DFT results

compound & case & method & remark & distance from adsorbate F to the bonded surface Si atom [Å] & height h above the top non-H atom of the adsorbate-free slab [Å] \\
\hline
NH$_2$- and H-passivated Si(100)-2×1 (one of each per dimer, NH$_2$ lining one side of the row and H the other) & F atom (bonded to Si of the surface; one of 2 alike) of reacted SF6 (split into F4S (with no bond to the surface) and 2 × F (on Si)), coverage 0.85 per nm² & r²SCAN+rVV10 & other products may be lower & 1.61 & -0.1 \\